DFT results

formula & space group & system & functional & surface energy [J/m²] \\
\hline
CrB-type NbB(010) & - & - & r²SCAN & 3.46 \\
FePt2Be & P4/mmm & (101) surface & r²SCAN & 2.14 \\
Ta6Cu8Be15 & Fm-3m & (211) surface & r²SCAN & 2.88 \\
ordered CdPbSb1.5P0.5(100) & C2, monoclinic & - & r²SCAN+rVV10 & 0.38 \\
Hf-Nb-Al compound Hf2NbAl & Fm-3m, cubic & (310) slab & r²SCAN & 2.11 \\
Zr3GaO (zirconium gallium oxide) & Cmcm, orthorhombic & (131) slab & r²SCAN & 1.78 \\
Ti-Mo-Rh compound Ti3MoRh & I4mm, tetragonal & (110) slab & r²SCAN & 2.16 \\
Y-Pt-Cu compound YPtCu & Cmcm, orthorhombic & (010) slab & r²SCAN & 1.37 \\
MnCu2Ag & Fm-3m & (331) surface & r²SCAN & 1.53 \\
Nd-Pt-In compound NdPtIn & P-62m, hexagonal & (11-21) slab & r²SCAN & 1.08 \\
Y-Pt compound Y3Pt & Pnma, orthorhombic & (110) slab & r²SCAN & 1.17 \\
InO(OH) & Pmn21, orthorhombic & (120) slab & r²SCAN+rVV10 & 1.24 \\
Y-Cu-Al compound YCu4Al & Cmmm, orthorhombic & (110) slab & r²SCAN & 1.55 \\
Rb2InGe4As7(401) & Cm, monoclinic & - & r²SCAN+rVV10 & 0.46 \\
C15b ZrNi5(111) & - & another termination & r²SCAN & 2.40 \\
Rb2NaInF6 & Fm-3m & (110) surface & r²SCAN & 0.46 \\
Fe-Co-Al compound Fe2Co2Al & R-3m, rhombohedral & (0001) slab & r²SCAN & 2.70 \\
chalcopyrite ZnGeSb2(100) & - & - & r²SCAN & 0.63 \\
Sr-Ni-Zn compound Sr3Ni4Zn4 & Immm, orthorhombic & (411) slab, NSP calculation & r²SCAN & 0.59 \\
CuAl2-type Ta2Ni(110) & I4/mcm, tetragonal & NSP calculation & r²SCAN & 2.96 \\
Y2IrO6 & P21/c & (100) surface & r²SCAN & 0.86 \\
Sc3ZnGa2 & P-3m1 & (12-34) surface & r²SCAN & 1.43 \\
Fe-Ni compound Fe4Ni & I4/m, tetragonal & (312) slab & r²SCAN & 2.57 \\
Y-Au-Zn compound Y3Au4Zn2 & Amm2, orthorhombic & (100) slab & r²SCAN & 1.23 \\